Calculated properties

formula & space group & theory & remark & result \\
\hline
CdSe & I4/m & CAM-B3LYP & without LO-TO splitting & highest-frequency Γ mode without LO–TO splitting 223 cm^-1 \\
Li$_{3}$SbSe$_{2}$S$_{2}$ & #42 & GGA-PBEsol & - & average volume per atom 22.9 Å3/atom \\